DFT results

crystal & space group & functional & result & measured \\
\hline
PdK4TeSe4 & Pmmm, #47 & r2SCAN+rVV10 & mass per unit volume 4.11 g/cm³; cohesive energy (E_coh) 3.13 eV per atom & - \\
HfZn2Ca2N4 & R-3m, #166 & DFT-r2SCAN & mass per unit volume 6.55 g/cm³; energy above the lowest-energy combination of other phases 16 meV/atom; cohesive energy (E_coh) 4.72 eV per atom & - \\
PtOsThSi2 & P4/nmm, #129 & DFT-r2SCAN & mass per unit volume 12.69 g/cm³; cohesive energy (E_coh) 6.85 eV per atom; D(EF) 0.499 per eV per atom & - \\
InCuSc & P-62m, #189 & DFT-r2SCAN & mass per unit volume 6.70 g/cm³; energy above the lowest-energy combination of other phases -5 meV/atom; cohesive energy (E_coh) 3.87 eV per atom; D(EF) 0.33 per eV per atom & - \\
CoF2·2H2O & Imm2, #44 & r2SCAN+U+rVV10 & mass per unit volume 3.17 g/cm³; energy above the lowest-energy combination of other phases 35 meV/atom & - \\
NiO3H3 & R3c, #161 & r2SCAN+U+rVV10 & mass per unit volume 3.80 g/cm³; energy above the lowest-energy combination of other phases 45 meV/atom; D(EF) 0.06 per eV per atom & - \\
Ni2B3S3 & R-3 & DFT-PBE & mass per unit volume 4.00 g/cm³; energy above the lowest-energy combination of other phases 470 meV/atom; cohesive energy (E_coh) 4.59 eV per atom; D(EF) 0.23 per eV per atom & - \\
RaPb4WO8 & P2/c & DFT-r2SCAN & mass per unit volume 7.57 g/cm³; energy above the lowest-energy combination of other phases 57 meV/atom; cohesive energy (E_coh) 4.97 eV per atom & - \\
ScSi2O6H & P-1, #2 & r2SCAN+rVV10 & mass per unit volume 2.84 g/cm³; cohesive energy (E_coh) 6.28 eV per atom & - \\
Na4SiO4 & P42/nmc & DFT-r2SCAN & mass per unit volume 2.82 g/cm³; energy above the lowest-energy combination of other phases 42 meV/atom; cohesive energy (E_coh) 4.50 eV per atom & Na4SiO4 (hexagonal): density = 2.5 g/cm³ \\
Co2NiLi3O6 & C2/m, #12 & r2SCAN+U & mass per unit volume 5.02 g/cm³; energy above the lowest-energy combination of other phases 7 meV/atom & - \\
Al2BaS4 & Ama2, #40 & DFT-r2SCAN & mass per unit volume 2.96 g/cm³; energy above the lowest-energy combination of other phases 13 meV/atom; cohesive energy (E_coh) 4.73 eV per atom & - \\